First-principles data

| compound | case | theory | result |
|---|---|---|---|
| wurtzite GaN | Au_Ga, charge -1, spin 1/2, about C3v symmetry, nucleus: Ga with 4 N at 1.92 to 1.96 Å, 3.21 Å from the atom with the most spin, mean of 3 alike | PBEsol on HSE06 geometries | quadrupole coupling eQVzz/h of ⁶⁹Ga 8.45 MHz; net spin on the atom (in its Voronoi cell) 0.002 electrons |
| monoclinic Ga₂O₃ | Ca_Ga, charge +1, spin 1, on the Ga site with 6 O at a mean 2.00 Å, about C1 symmetry, nucleus: Ga with 4 O at 1.81 to 1.91 Å, 1.91 Å from the atom with the most spin | DFT-HSE06 | quadrupole coupling eQVzz/h of ⁶⁹Ga 37.7 MHz; field-gradient asymmetry η 0.18; net spin on the atom (in its Voronoi cell) -0.005 electrons; net s spin on the atom (in its PAW sphere) -0.004 electrons; net p spin on the atom (in its PAW sphere) -0.009 electrons; net d spin on the atom (in its PAW sphere) 0.005 electrons |